First-principles data

| Compound | System | Method | Length of the bond between Rh and the ring N of the ligand [Å] | Rh–O distance to the hydroxido ligand [Å] | Shortest Rh–O(aqua) bond length [Å] | Longest Rh–water bond distance [Å] |
|---|---|---|---|---|---|---|
| Rh(C2H3N3)(OH)(H2O)4²⁺ (aq) | octahedral, singlet, ligand bound by 1 ring N, protonated at ring N; ligand, in any protonation state: 1,2,4-triazole | B3LYP-D4/C-PCM with no outer waters | 1.991 | 1.964 | 2.051 | 2.134 |